DFT results

According to r2SCAN with a full core hole, an O atom (neighbours Ga at 1.83 Å (which has 4 O), Zn at 1.90 Å (4 O), In at 2.11 Å (6 O)) in amorphous In-Ga-Zn-O (In:Ga:Zn = 2:1:1) (pristine structure from quench run 7, 1 eV line broadening, absolute energy scale set by the measured peak of ZnO) (remark: such values missed their lab check; a learned potential made the glass) has an O K-edge absorption onset at a cross section of 0.25 Mb of 532.29 eV, a center of gravity of the O K-edge absorption from 528 to 548 eV of 538.79 eV, an O K-edge XAS peak position (1st of 3 peaks) of 533.6 eV, an O K-edge NEXAFS peak energy (2nd peak out of 3) of 536.0 eV and an energy of the 3rd of 3 absorption maxima at the oxygen K edge of 538.5 eV.